First-principles data

At the PBE0-D3(BJ)/SMD//B3LYP-D4 level, the aqueous cleavage of the Si-O bond of Si(OH)2F-OH by HF with H3PO4 (3 further explicit waters, etchant at 1 mol/L, its parts already together, associative path) (remark: this method missed its lab check; the change with temperature is unreliable) shows a log10 of the reaction rate per bond in 1/s from the Eyring equation at 80 °C with the preassociated etchant complex at 1 M of 5.0 and a log10 of the reaction rate per bond in 1/s from the Eyring equation at 160 °C with the preassociated etchant complex at 1 M of 4.4.
According to transition-state theory on r2SCAN+rVV10 with PBEsol's prefactor, a single Mo adatom at an A step (with a square microfacet) of Pd(111) (remark: this method missed its lab check on barriers; the adatom is metastable, as it's lower once it enters or rearranges the surface; functionals disagree on its spin; the slab's magnetism may be an artefact; the prefactor is assumed, and may be tenfold off; only a scale, as the barrier is under 3 kT) has a step-down rate per path via exchange with a step-edge atom at 400 °C of 2.7e+11 s⁻¹.
At the r2SCAN with semicore states level, a Zn atom (bonded to 4 O at 1.94 to 2.02 Å) in amorphous In-Zn oxide (In:Zn = 1:2) (defect-free, quenched sample 6) (remark: such values missed their lab check; a learned potential made the glass; the sign means little, as η is near 1) shows a zinc-67 quadrupolar coupling C_Q of 22.5 MHz.
According to PBE0-D3(BJ)//ωB97X-D3(BJ), the product complex of the gas-phase ligand exchange IrCl3 + SiH2Cl2 → IrHCl2 + SiHCl3 (triplet) (remark: not checked against measurements; strong spin-orbit coupling is left out) has an enthalpy relative to the separated reactants at 298 K of -130.3 kJ/mol.
According to detailed balance with unit sticking on rev-vdW-DF2, AlH2(iPr-amd) adsorbed on Al/Ni-terminated NiAl(110) (iPr-amd: N,N'-diisopropylacetamidinate) (remark: this method missed its lab check on binding energies) has a log10 k_des (s⁻¹) at 300 °C of -1.6 and a log10 k_des (s⁻¹) at 400 °C of 1.3.
At the r2SCAN ΔSCF level, the H-Sn pair (H_i–Sn_In) in CuAu-type InGaAs2 (In and Ga in alternate (001) planes (the real alloy is mostly random), charge 0, atom: As with 2 Ga at 2.48 to 2.50 Å, 1 Sn at 2.61 Å and 1 In at 2.64 Å, 2.6 Å from the defect) (remark: such values missed their lab check; one k-point can split like atoms by about 0.3 eV) shows an As 3d core-level shift relative to the perfect crystal of 0.12 eV, an initial-state contribution to the As 3d core-level shift relative to the perfect crystal of 0.17 eV and a ΔEB(As 3d) due to final-state effects (vs. the pristine host) of -0.05 eV.
At the r2SCAN+rVV10//rev-vdW-DF2 level, the Mn(C9H9S)(CO)3 crystal (molecular crystal, space group P21/m, 2 formula units per primitive cell) (remark: the same calculation in rev-vdW-DF2 missed its lab check on differences between like compounds; melting and decomposition are ignored) shows a decimal logarithm of the saturated vapour pressure in Pa at 25 °C of -2.9, a decimal logarithm of the saturated vapour pressure in Pa at 50 °C of -1.4, a decimal logarithm of the saturated vapour pressure in Pa at 100 °C of 1.0, a decimal logarithm of the saturated vapour pressure in Pa at 150 °C of 2.8 and an equilibrium sublimation temperature at p = 1 Torr of 402 K.
At the DFT-r2SCAN level, an O vacancy with added H near the interface of SiO2 on the polar faces of 4H-SiC (2.6 Å into the amorphous SiO2 from interface 1, the Si face, (0001), of 4H-SiC against SiO2) (remark: one site in one model; shallow levels aren't counted; the passivant doesn't stay bonded at the defect) shows a most stable defect charge state at the valence-band edge of 4H-SiC of 1 e and a stable charge state for EF at the 4H-SiC conduction band minimum of -1 e.
According to r2SCAN with semicore states, an O atom (bonded to 2 In and 1 Ga at 1.84 to 2.16 Å) in amorphous indium-gallium oxide (1:2 In:Ga) (defect-free, quenched sample 4) (remark: such values missed their lab check; a learned potential made the glass) has a C_Q (e²qQ/h) of ¹⁷O of 6.12 MHz.
According to HSE06 (relaxed in HSE06), Cl_O in a-InGaZnO4 (at an O site originally bonded to Zn at 1.96 Å, In at 2.03 Å, In at 2.08 Å) (remark: a learned potential made the glass; not checked against measurements; one site in one model) has a Fermi level, counted upwards from the conduction band minimum, at which the ion takes two electrons and parts into a neutral O vacancy and a distant ion (charge +1) of 0.15 eV.
According to rev-vdW-DF2, the band of the antisymmetric N-C stretch of CH3 bonded to N (mixed with the rock of CH3 bonded to N; one mode per cell) at the reacting site after the step SiMe3* → SiMe2* + Me* (earlier: SiMe3(NMe2) dissociates at its bond to NMe2) on Ru(0001) with no preadsorbed species (1.0 nm² cell) (remark: such values missed their lab check in r2SCAN+rVV10; the product may have lower forms) has a harmonic vibrational frequency of 1108 cm-1.
At the HSE06 on r2SCAN geometries level, a-SiOₓ with x = 1.75 and one extra In atom (charge +1, mean over cells) (remark: not checked against measurements; the glass is a bond-switching model) shows an overall barrier to travel 10 Å from the most stable position of 1.15 eV.
At the r2SCAN+rVV10 with PBEsol's Born charges and ε∞ level, perovskite BaTiO3 with 3 La for Ba and 3 Al for Ti in 8 formula units (one quasi-random cell, stress-free, space group Cm, pseudocubic axes a ≤ b ≤ c, single domain at 0 K and fixed strain) (remark: this method missed its lab check; functionals disagree over twofold along one direction; the cell is polar, so this may be a frozen ferroelectric's response) shows a smallest principal static dielectric constant εs,min of 64.3, a second-largest eigenvalue of the total (electronic + ionic) dielectric tensor of 235 and a static dielectric constant εs (largest principal component) of 293.
According to DFT-r2SCAN, an In atom (bonded to 5 O and 1 H; to 5 O without the defect; 2.08 Å from the defect) at an O vacancy holding one H (charge +1; as H on metal; the missing O was bonded to 2 In and 1 Ga; nearest metals Ga at 1.9 Å, In at 2.1 Å, In at 2.7 Å, In at 3.3 Å and In at 3.5 Å) in amorphous In-Ga oxide (In:Ga = 2:1) (remark: such values missed their lab check, which had only other elements; a learned potential made the glass; the sign means little, as η is near 1) has a ¹¹⁵In NQCC (C_Q) of 299 MHz and a quadrupole asymmetry parameter η of 0.97.
According to r2SCAN + T-matrix and Boltzmann transport, interstitial C in β-Si3N4 (P63/m) (charge -2, no free-carrier scattering, averaged over directions) (remark: this method missed its lab check on dopants that give free carriers; the defect's scattering is probably a little low; this method makes the pure crystal's conductivity far too high) has a κ_lat(300 K) at a defect concentration of 1×10¹⁷ cm⁻³ of 204 W/mK, a phonon heat conductivity for 1 × 10¹⁸ defects per cubic centimetre at 300 K of 200 W/mK, a lattice thermal conductivity (LTC) with 1 × 10^19 defects/cm^3 at T = 300 K of 168 W/mK and a 300 K lattice thermal conductivity at a defect density of 1E20 cm-3 of 81.5 W/mK.
According to DFT-r2SCAN, an O atom (bonded to 2 Ga and 1 Zn; to 2 Ga and 2 Zn without the defect; 2.82 Å from the defect) at an O vacancy holding one H (charge -1; as H on metal; the missing O was bonded to 1 In, 1 Ga and 1 Zn; nearest metals Ga at 1.6 Å, Zn at 1.7 Å, In at 2.5 Å, Zn at 3.2 Å and Ga at 3.2 Å) in a-InGaZnO (In:Ga:Zn = 1:2:1) (remark: such values missed their lab check; a learned potential made the glass; metals trap two of the electrons, and in HSE06 such forms are almost never as stable as charge +1) has a C_Q (e²qQ/h) of ¹⁷O of 4.56 MHz and a quadrupole asymmetry parameter η of 0.61.
According to DFT-PBEsol, Mg segregant at the Ti-terminated Ir(111)/TiN(111) coincidence interface (one solute atom per 1.02 nm², matched at 16:13 surface cells, rotated by 13.9°, TiN strained by 0.8% and 0.8%) (remark: not checked against measurements; an idealized interface, with no sites tried inside the TiN) has a minimum segregation energy over all sites, relative to a substitutional site in bulk Ir (negative if bound) of -0.14 eV.
At the HSE06 ΔSCF on r2SCAN geometries level, the Na-In pair (Na_Cd–In_Cd) in zincblende cadmium(II) telluride (F-43m, cubic) (charge 0, atom: Te with 1 In at 2.78 Å, 2 Cd at 2.85 Å and 1 Na at 2.98 Å, 2.8 Å from the defect) (remark: such values missed their lab check, which had only other elements) shows a Te 3d core-level shift relative to the perfect crystal of -0.01 eV.
At the r2SCAN+rVV10//rev-vdW-DF2 level, SiF3I/ZrSi2(021) (c < a < b setting, Si-terminated) (remark: the same calculation in rev-vdW-DF2 missed its lab check on binding energies) shows a harmonic-oscillator adsorption free energy at 10 Pa, 200 °C of 0.83 eV, a harmonic-oscillator adsorption free energy at 10 Pa, 300 °C of 1.07 eV and a harmonic-oscillator adsorption free energy at 10 Pa, 400 °C of 1.31 eV.
At the LC-ωPBE-D3(BJ)/SMD//B3LYP-D4 level, solution-phase (water) cleavage of Ge-H in cluster GeH(SiH3)2-H representing SiGe, by H2O aided by NH3 (3 further explicit waters, etchant at 1 mol/L, direct path with no adduct) (remark: this method missed its lab check) shows a ΔGRC relative to isolated reactants (T = 25 °C) of 27.5 kJ/mol, a free energy barrier measured from the isolated reactants at 25 °C for forming Ge–O and breaking Ge–H with H transfer of 144.9 kJ/mol and a Gibbs free energy of the product complex relative to the separated reactants at 25 °C of 33.7 kJ/mol.
According to RPBE on r2SCAN geometries, germanium interstitial in amorphous Ni50Zr50 (relaxed from the largest voids, mean over sites) (remark: not checked against measurements; a learned potential made the glass) has a solution energy with bulk germanium as the reference state of -0.76 eV.
According to DFT-r2SCAN, solute Zn atoms in titanium diboride (P6/mmm, hexagonal) (rich limits set by the pure elements or spontaneous vacancies, ignoring other compounds) (remark: not checked against measurements; may not be converged with the cell's size; this route is in doubt) has an activation energy for interstitial diffusion at equilibrium under Ti-rich conditions, referenced to the most stable site of 8.42 eV and an activation energy for interstitial diffusion at equilibrium under B-rich conditions, referenced to the most stable site of 9.15 eV.
According to DFT-r2SCAN, a Ga atom (bonded to 4 O; 3.98 Å from the defect) at interstitial H (charge -1; as H on metal; nearest metals Zn at 1.6 Å, Zn at 1.7 Å, Zn at 2.9 Å, Zn at 3.1 Å and Ga at 3.2 Å) in amorphous Ga-Zn oxide (Ga:Zn = 1:2) (remark: such values missed their lab check; a learned potential made the glass; usually not the lowest form at this charge) has a ⁷¹Ga quadrupolar coupling constant C_Q of 26.2 MHz and a quadrupole asymmetry parameter η of 0.37.
According to DD-PBE0 on HSE06 geometries, Pd at the Al position in 2H-aluminium nitride (charge 0, spin 3/2, about C3v symmetry, nucleus: N with 4 Al at 1.89 to 1.91 Å, 3.07 Å from the atom with the most spin) has a ¹⁴N isotropic hyperfine coupling constant of 1.32 MHz, a ¹⁴N anisotropic hyperfine constant b (A∥ = a + 2b) of 0.43 MHz, a ¹⁴N quadrupole coupling constant e²qQ/h of 0.10 MHz and an atomic spin population (Voronoi partitioning) of 0.025 electrons.